SG4 run on Pt₂Au (P3̄m1, #164), (0001)-oriented surface, 7.0 Å thick finished: work function = 5.94 eV
r2SCAN+SOC run on BaMnGa₂Ge (P2/m, #10) finished: density of states within about 0.4 eV of the Fermi level = 0.364 states/eV per atom